{"compound": "W replacing Al at the coincidence heterointerface of Al3Sc(111) and the N-terminated (0001) face of WC-prototype TaN", "system": "most stable site, one solute atom per 0.87 nm², matched at 1:4 surface cells, rotated by 0°, TaN strained by -1.6% and -1.6%", "method": "r2SCAN meta-GGA", "remark": "an idealized interface, with no sites tried inside the TaN; a lower, rearranged form isn't counted", "shortest W-Al distance from the solute [Å]": 2.77, "shortest W-Sc distance from the solute [Å]": 2.82, "Bader charge of the W solute [e]": -2.15, "Voronoi volume of the W solute [Å³]": 16.1}